{"compound": "trigonal TaPtS₂Se₂", "space_group": "P-3m1", "method": "PBE+D3(BJ)", "electronic density of states near the Fermi level (within about 0.2 eV) [states/eV per atom]": 0.339}